Calculated properties

| crystal | symmetry | system | functional | remark | result |
|---|---|---|---|---|---|
| Cu3Sn | No. 59 | mode I cleavage on (010), D0a structure, axes b < c < a, cut between atomic planes 2.14 Å apart, with Cu and Sn outermost on both sides | r2SCAN meta-GGA | - | cleavage stress σ at an opening of 1.05 Å (unrelaxed) 11.5 GPa; cleavage stress σ at an opening of 1.4 Å (unrelaxed) 6.86 GPa; cleavage stress σ at an opening of 1.9 Å (unrelaxed) 3.33 GPa; cleavage stress σ at an opening of 2.6 Å (unrelaxed) 1.39 GPa; cleavage stress σ at an opening of 3.6 Å (unrelaxed) 0.39 GPa |
| polar orthorhombic (Pca21) Hf0.5Zr0.5O2 with N on 3.12% of the anion sites and compensating vacancies on 1.56% of the O sites | - | (001) film at 0% biaxial strain, one quasi-random Hf16Zr16O61N2 cell, uniform polarization reversal with oxygen crossing the cation planes, through Pbcm | DFT (PBEsol) | the same calculation in r2SCAN+rVV10 missed its lab check; real films switch at far lower fields | forward-switching intrinsic Ec, from the steepest gradient of the energy–polarization path 18.4 MV/cm; theoretical intrinsic coercivity from the steepest slope of the polarization-reversal path, backward 17.7 MV/cm |
| α-cristobalite SiO2(101) with a single-silanol density of 4.9 nm⁻² | - | band of the Si-O stretch of OH bonded to Hf and Si (one mode per cell) at the reacting site after the step Ge-O-H* + HfCl4 → Ge-O-HfCl3* + HCl (earlier: GeCl4 binds at O-H and loses Cl as HCl, then H2O replaces the grafted group's Cl with OH, releasing HCl (three times)), 1.6 nm² cell | DFT (PBEsol) | the product may have lower forms | ⟨d⟩ of the stretching bonds 1.700 Å |
| beta-N4Si3 | No. 176 | nearest-neighbor C_Si–C_N pair, in its lowest form at each charge | HSE06 hybrid DFT | the supercell may bias an open shell's anisotropy; not checked against measurements | P_min (q = 0), lowest principal value of the elastic dipole tensor Pij (P > 0 for expansion) -17.9 eV; P2 (q = 0), elastic dipole tensor eigenvalue with P1 ≤ P2 ≤ P3 (positive for expansion) -11.1 eV; largest principal value of the elastic dipole tensor in charge state 0 (positive for lattice expansion) -7.8 eV |
| TiO2 (anatase, 12 f.u.) with Ti partially replaced by 2 Mg and 4 Sb | - | lowest arrangement found, stress-free, space group P-1, the ideal anatase cell's axes a ≤ b | r2SCAN+rVV10 | not checked against measurements | a-axis length 3.843 Å; cell length b 3.857 Å; c 9.694 Å; V/Z 35.92 Å³; maximum deviation of the cell angles from 90° 0.2 ° |
| the aqueous cleavage of the Si-Si bond of Si(OH)3-SiH(SiH3)2 (a cluster model of silicon) by F⁻ | - | 3 further explicit waters, etchant at 1 mol/L, associative path | r2SCAN-D4/SMD//B3LYP-D4 | this method missed its lab check | ΔG of the reactant complex vs. separated reactants (25 °C) 4.3 kJ/mol; ΔG_TS1 relative to the sum of the isolated reactants (Si–F bond making, T = 25 °C) 35.2 kJ/mol; ΔG of the first intermediate (adduct) vs. separated reactants at 25 °C 23.6 kJ/mol; free energy of the Si–Si cleavage transition state TS2 at 25 °C relative to the reactants at infinite separation 27.8 kJ/mol; relative Gibbs energy ΔG of INT2 (bond cleaved, incoming group bound to the central atom, 25 °C, separated reactants as zero) -7.6 kJ/mol; ΔG‡ for H transfer via TS3 measured from the separated reactants at 25 °C -2.4 kJ/mol |
| Ti-O bond-breaking reaction in wet etching of Ti silicate by aqueous HCl (cluster model Ti(OH)3-OSi(OH)3) | - | 3 further explicit waters, etchant at 1 mol/L, its parts already together, a path on which the metal first binds the new group | ωB97M-V/C-PCM//B3LYP-D4 | this method missed its lab check; includes the metal's uptake of water; the metal may hold too few waters; forms with a further bridge, which can be much lower, were left out | ΔG of the reactant complex vs. separated reactants (25 °C) -43.8 kJ/mol; G_rel of the 2nd TS (H transfer, 25 °C, reference: reactants at infinite separation) 6.7 kJ/mol; Gibbs free energy of the second intermediate (bond intact, new non-water ligand on the metal) relative to the separated reactants at 25 °C -14.3 kJ/mol; ΔG of the product complex vs. separated reactants (25 °C) -18.1 kJ/mol |
| a free-standing (100) film of 6 cation layers cut from body-centred tetragonal (P42/mnm) ZnO | - | indexed on a 5.5 × 5.5 × 3.3 Å cell, 2×1 cell, with 2 HF taken up on each face per 36 Å² cell | LDA on r2SCAN+rVV10 geometries | not checked against measurements | surface energy (mean of both faces, relative to the crystal and free HF at 0 K) -0.36 J/m²; energy with respect to bulk wurtzite (P63mc) and gas-phase HF at 0 K 6.1 meV per cation; energy of the bulk phase the film was cut from, relative to bulk wurtzite (P63mc) 73.0 meV per cation; E_ads per HF on the clean slab (negative if exothermic) -1.271 eV |
| cubic diamond (C) | - | nearest-neighbor Ge_C–Be_C pair, in its lowest form at each charge | HSE06 hybrid DFT | - | hydrostatic strain-induced shift in formation energy for charge state q = -1 at ΔV/V = -1.5%, with EF at the valence band maximum 580 meV; hydrostatic strain-induced shift in formation energy for charge state q = -1 at ΔV/V = +1.5%, with EF at the valence band maximum -571 meV; strain-induced change in formation energy of the defect in charge state -1 with the Fermi level at the valence band maximum, most favourable orientation, (001) biaxial strain of -2% 1196 meV; strain-induced change in formation energy of the defect in charge state -1 with the Fermi level at the valence band maximum, most favourable orientation, (001) biaxial strain of +2% -1610 meV; change in defect formation energy at -1% strain under uniaxial stress along [110] for charge state -1, most favorable orientation, Fermi level at the VBM 206 meV; change in defect formation energy at +1% strain under uniaxial stress along [110] for charge state -1, most favorable orientation, Fermi level at the VBM -466 meV |
| monoclinic (P21/c) HfO2 with Sc on 9.38% of the cation sites and V on 9.38% of the cation sites | - | stress-free, one quasi-random Hf26Sc3V3O64 cell | r2SCAN+rVV10 | - | mean static dielectric constant at fixed strain 21.8; smallest eigenvalue of the static εr tensor at zero strain change 16.4; intermediate principal value of the clamped static dielectric tensor 23.5; largest eigenvalue of the static dielectric tensor at fixed strain 25.4 |
| HF-covered tetragonal SrTiO3(001), TiO2-terminated, at 2.5 HF per nm², starting from the bare surface | - | removal of one surface atom as H2O(g), 1.21 nm² cell | r2SCAN+rVV10 | not checked against measurements; a rebuilt layer, which a real surface needn't reach; an upper bound | removal energy at the easiest site found, with any ligands taken from the surface 1.42 eV |
| InSb (F-43m) with Zn replacing 3.12% of the In atoms (4.5×10²⁰ cm⁻³) | - | periodic array of neutral dopants, at the undoped r2SCAN+rVV10 lattice, no spin-orbit coupling | TASK on r2SCAN geometries | not checked against measurements | carrier group velocity at the Fermi surface divided by that of the pristine host band, corrected for the array's zone folding 0.99; fraction of spectral weight remaining in the unfolded band at the Fermi surface (FS) 99 %; Zn-projected weight of the band at EF 1.0 %; site-projected band weight at the Fermi surface (replaced atom, before doping) 0.6 % |
| amorphous indium gallium oxide with an atomic In:Ga ratio of 3:1 | - | H atom (neighbours Ga at 1.54 Å (which has 3 O); nearest O at 2.27 and 2.75 Å) at an O vacancy holding one H (charge 0; as H on metal; the missing O was bonded to 2 In and 1 Ga; nearest metals In at 2.0 Å, Ga at 2.2 Å, Ga at 2.9 Å, In at 3.3 Å and In at 3.6 Å) | LAK on r2SCAN geometries | not checked against measurements; a learned potential made the glass; it may ionize in a larger cell; this form is never the stable one in HSE06 | isotropic hyperfine coupling a_iso(¹H) 36.9 MHz; ¹H hyperfine coupling tensor principal component (smallest in magnitude) 32.6 MHz; intermediate-magnitude principal value of the ¹H hyperfine tensor 33.8 MHz; ¹H A-tensor principal value (largest by absolute value) 44.1 MHz |
| Ti(NMe2)4 adsorbed on bare θ-TaN(0001), ending in Ta | - | coverage 1.12 per nm², reacted: split into TiC8H23N4 (on Ta) and H (on Ta), 2 C-H bonds opened and 1 Ti-H bond formed | r2SCAN+rVV10 | this method missed its lab check; the surface is metastable, as it has a lower form; other products may be lower | reactive chemisorption energy, gas-phase reference (negative = exothermic) -6.30 eV |
| wurtzite GaN | P63mc | Li on Ga's site next to Zn on Ga's site, charge -1, spin 1, about Cs symmetry | HSE06 hybrid DFT | - | sum of Ga atomic spin populations -0.03 electrons; sum of Li atomic spin populations 0.07 electrons; sum of N atomic spin populations 1.95 electrons; sum of Zn atomic spin populations 0.02 electrons |
| CoSi | No. 198 | self-supporting film (orientation (110), thickness 0.62 nm), 12 atomic layers, both faces Si-terminated and cut 0.58 Å above the next Co/Si layer, with 3.7 O atoms/nm² adsorbed in an ordered layer on the top face | r2SCAN meta-GGA | this method missed its lab check on elements' work functions; magnetic here, unlike the bulk, perhaps spuriously | mean work function φ (upper and lower surfaces) 5.47 eV |